## ScRu2Al [Fm-3m], (100) surface
r2SCAN results
surface energy: 2.16 J/m2

## (120) TiHf2O6 surface [P2_12_12_1]
r2SCAN results
remark: may be polar
surface energy: 1.49 J/m2